{"compound": "LaRhPdIn", "space_group": "P-6m2", "method": "r2SCAN", "⟨q_Bader⟩(La) [e]": 1.51, "⟨q_Bader⟩(Rh) [e]": -0.95, "⟨q_Bader⟩(Pd) [e]": -0.83, "⟨q_Bader⟩(In) [e]": 0.28}
{"compound": "KTl2LaCl6", "space_group": "P2_1/c", "method": "r2SCAN+rVV10", "⟨q_Bader⟩(K) [e]": 0.86, "⟨q_Bader⟩(Tl) [e]": 0.76, "⟨q_Bader⟩(La) [e]": 2.11, "⟨q_Bader⟩(Cl) [e]": -0.75}
{"compound": "Pt2GaSn", "space_group": "Pnma", "method": "r2SCAN", "⟨q_Bader⟩(Pt) [e]": -0.87, "⟨q_Bader⟩(Ga) [e]": 0.79, "⟨q_Bader⟩(Sn) [e]": 0.95}
{"compound": "Cs3V4O8(TeO3)2Cl", "space_group": "Pnnm", "method": "r2SCAN+U", "⟨q_Bader⟩(Cs) [e]": 0.91, "⟨q_Bader⟩(V) [e]": 2.20, "⟨q_Bader⟩(Te) [e]": 2.36, "⟨q_Bader⟩(Cl) [e]": -0.79, "⟨q_Bader⟩(O) [e]": -1.10}